Cr2Sc2CSi2 (C2/m)
functional: r²SCAN
B_0: 156 GPa

SnNi6Hf (P4/mmm), neutral Sn on the Hf site (Sn_{Hf}), 32-atom cell, from the pure elements
functional: MS-B86bl
remark: doubtful: it includes the strain energy of another functional's geometry
defect formation enthalpy ΔH_f: 1.42 eV

Ga3RhIr2Mg3(10-10) slab (P-62m), 18.8 Å film
functional: LDA
density of states N(E) averaged over approximately E_F ± 0.2 eV: 0.396 states/eV per atom

TiZrMgO5 (C2/m)
functional: PBEsol
min. optical phonon freq. at Γ (imag. as negative): 69.52 cm-1

AlFeRuTa(1 1 0) slab (F-43m), 8.5 Å film
functional: PBEsol
total magnetic moment per atom: 0.12 Bohr magnetons per atom

ordered CoAs0.25Sb0.75 (Pmm2)
functional: r2SCAN+SOC
density of states N(E) averaged over approximately E_F ± 0.4 eV: 0.661 states/eV per atom

Sn4CuPd (Fmmm), neutral Pd vacancy (V_{Pd}), 24-atom cell, from the pure elements
functional: r²SCAN
defect formation enthalpy ΔH_f: 1.25 eV

Au5Hf3 (P4/mmm)
functional: MACE-MPA-0 (machine-learned potential)
min. optical phonon freq. at Γ (imag. as negative): 43.20 cm-1

YScCu (I4mm), neutral Y-on-Sc antisite, 27-atom cell
functional: PBEsol
density of states N(E) averaged over approximately E_F ± 0.4 eV: 1.198 states/eV per atom

PtSeTe (P3m1), neutral Pt-on-Se antisite, 27-atom cell, from the pure elements
functional: r2SCAN+rVV10
remark: doubtful
defect formation enthalpy ΔH_f: 0.47 eV

GaMnNi2(1 0 0) slab (I4/mmm), 7.5 Å film
functional: MS0
density of states N(E) averaged over approximately E_F ± 0.2 eV: 0.554 states/eV per atom
degree of spin polarisation around E_F: -31.40 %
largest local spin magnetic moment μ_spin: 4.129 Bohr magnetons

Ti5Te (Cmmm)
functional: PBEsol
density of states N(E) averaged over approximately E_F ± 0.4 eV: 1.295 states/eV per atom

Nb5IrRh4 (P4/mmm), (101) surface, 11.2 Å film
functional: HSE06
calculated electronic band gap: 0.00 eV

ordered In0.8Al0.2Sb (I-4m2), Te on the Sb site (Te_{Sb}) (site 3 of 3), 20% Te
functional: HSE06
calculated widest gap in the density of states around E_F: 0.246 eV
calculated occupied-unoccupied gap: 0.000 eV

L10 CuAu (P4/mmm), W on the Cu site (W_{Cu}), 1 in 16
functional: PBEsol
ΔE_sub: 2.19 eV

Si2CGe (Pm), neutral Si vacancy (V_{Si}) (site 8 of 8), 32-atom cell
functional: PBEsol
remark: doubtful: it relaxed to a cell whose proportions differ from the given one's by over 8%
density of states N(E) averaged over approximately E_F ± 0.4 eV: 0.173 states/eV per atom